1. In2Ga2AsSb3 (space group Amm2, No. 38): LAK volume 32.3 Å³/atom
2. Mg2ZnO3 (space group Immm), (001) surface, 4.5 Å film: r2SCAN meta-GGA theoretical smallest direct gap 0.905 eV
3. TiAl3O6 (space group R3): GGA-PBEsol lattice constant a 4.872 Å, lattice constant c 13.22 Å
4. AuIn2 (space group Fm-3m), (110) surface, 4.6 Å film: GGA-PBEsol surface energy 0.71 J/m2
5. NiZn, film, in (110) orientation,, ≈8 Å thick, Zn → Pt substitution at the outermost Zn sites: BLYP (remark: doubtful) density of states within about 0.2 eV of the Fermi level 1.149 states/eV per atom, spin polarisation near the Fermi level -25.02 %
6. IrPtSi2 (space group Pmn21, No. 31): PET-OMat-S (machine-learned potential) shear modulus (Hill average) 95.82 GPa, Young's modulus (Hill average) 248.3 GPa
7. Mg4Zn2O5Cl (space group Cm, No. 8), small pair separation: r²SCAN0 (remark: doubtful: the cells may differ in a second way, such as a distortion that only some of them made, so their differences needn't come from the stated change) theoretical widest gap near the Fermi level 4.128 eV, theoretical gap between filled and empty levels 4.128 eV
8. As2Te3, sheet: HSE03 theoretical widest gap near the Fermi level 0.900 eV, theoretical gap between filled and empty levels 0.900 eV
9. HfZr2TiN4 (space group R3m, No. 160), neutral boron interstitial (B_i), 32-atom supercell: GGA-PBEsol density of states within about 0.4 eV of the Fermi level 0.335 states/eV per atom
10. TiCrSb2, film, in (10-10) orientation,, ≈14 Å thick, Sb → Bi substitution at the outermost Sb sites: r2SCAN meta-GGA (remark: doubtful) net magnetic moment 0.64 μB/atom
11. (11-20) Pb2SnSe3 surface (space group P-3m1, No. 164), slab thickness = 8.6 Å: r2SCAN meta-GGA surface energy 0.25 J/m2
12. Co3NiFe4 (space group Im-3m, No. 229), manganese substitutional on nickel (Mn_Ni), substitution level 1/4: r²SCAN+rVV10 density of states within about 0.4 eV of the Fermi level 0.556 states/eV per atom, spin polarisation near the Fermi level -50.69 %, net spin moment of the cell 74.55 μB, largest spin moment on one atom 3.077 μB
13. GaAl2As3 (space group P3m1, No. 156), neutral arsenic vacancy defect (Vac_As) (next to 3 Al and 1 Ga), 24-atom supercell: r2SCAN meta-GGA (remark: doubtful: the moment doesn't fit the electron count, so bands are partly filled on this k-mesh) net spin moment of the cell 0.888 μB, largest spin moment on one atom 0.058 μB
14. TlInPb2I6 (space group Amm2, No. 38): GGA-PBE volume 43.3 Å³/atom
15. (110) PdNiGeSi surface (space group Pmm2, No. 25), slab thickness = 7.0 Å: GGA-PBEsol density of states within about 0.2 eV of the Fermi level 0.339 states/eV per atom
16. NbMoSe4 (space group Cm, No. 8), 2D form, thickness of 2 layers: DFT-LDA density of states within about 0.2 eV of the Fermi level 0.652 states/eV per atom
17. Cr3Fe2 (space group C2/m), (100) surface, 11.4 Å film: DFT-LDA density of states within about 0.2 eV of the Fermi level 1.386 states/eV per atom, spin polarisation near the Fermi level 6.32 %, largest spin moment on one atom 1.229 μB
18. Al2GeSiO7 (space group Cm): GGA-PBEsol volume 10.5 Å³/atom
19. 4H-SiC (space group P63mc), (10-10) surface, 10.7 Å film, hydrogen-capped: GGA-PBEsol electron affinity 2.52 eV
20. (0001) hcp Co surface, slab thickness = 13.9 Å: GGA-PBE net magnetic moment 1.63 μB/atom
21. GeSi5N8 (space group I-4, No. 82), neutral silicon vacancy defect (Vac_Si) (site 2 of 2), 28-atom cell, chemical potentials of the pure elements: SCAN (remark: doubtful: it includes the strain energy of another functional's geometry) formation energy 10.05 eV
22. ScSbSe2Te (space group R3m, No. 160): r2SCAN meta-GGA (remark: doubtful: it includes the strain energy of another functional's geometry) formation energy -0.90 eV/atom
23. Fe4Co3Pt (space group P4/mmm): r2SCAN meta-GGA formation energy -0.21 eV/atom
24. δ-Al3Ni2 (space group P-3m1, No. 164), neutral aluminum vacancy defect (Vac_Al) (11-fold site), 30-atom supercell: RPBE density of states within about 0.4 eV of the Fermi level 0.374 states/eV per atom